Calculated properties

Q: What does r²SCAN, from the optical spectrum give for AlHoGe (#63)?
A: The intraband plasma frequency is 4.25 eV.

Q: What does strained cells' levels (r²SCAN, without spin-orbit coupling) give for ordered Ga0.75Al0.25N (#6)?
A: The valence-band deformation potential is 2.4 eV.